First-principles data

Q: What does r2SCAN+SOC give for C$_{13}$H$_{17}$FO$_{3}$S (P2$_{1}$, #4)?
A: The valence spin splitting is 0.00 meV and the conduction spin splitting is 0.00 meV.

Task: estimate the r2SCAN+SOC result for SnCdCs$_{2}$Se$_{4}$ (I-42m, #121).
Answer: valence spin splitting 0.00 meV and conduction spin splitting 0.00 meV

Task: estimate the r2SCAN+SOC result for ScKSiS$_{4}$ (P2$_{1}$, #4).
Answer: valence spin splitting 5 meV and conduction spin splitting 0.00 meV

Task: estimate the r2SCAN+SOC result for Sr11(CN2)2N6 (P42/mnm).
Answer: valence spin splitting 0.00 meV, valence spin splitting coefficient α 0.00 eV Å, conduction spin splitting 0.00 meV and conduction spin splitting coefficient α 0.00 eV Å

Q: What does r2SCAN+SOC give for Sc$_{2}$Ba$_{3}$F$_{12}$ (P4/mbm, #127)?
A: The valence spin splitting is 0.00 meV, the valence spin splitting coefficient α is 0.00 eV Å, the conduction spin splitting is 0.00 meV and the conduction spin splitting coefficient α is 0.00 eV Å.

Task: estimate the r2SCAN+SOC result for BeSrRbBr$_{5}$ (C2/c, #15).
Answer: valence spin splitting 0.00 meV, valence spin splitting coefficient α 0.00 eV Å, conduction spin splitting 0.00 meV and conduction spin splitting coefficient α 0.00 eV Å

Task: estimate the r2SCAN+SOC result for BeSe (P42/mnm).
Answer: valence spin splitting 0.00 meV, valence spin splitting coefficient α 0.00 eV Å, conduction spin splitting 0.00 meV and conduction spin splitting coefficient α 0.00 eV Å

Q: What does r2SCAN+SOC give for IrNa$_{2}$KCl$_{6}$ (R3, #146)?
A: The valence spin splitting is 9 meV and the conduction spin splitting is 6 meV.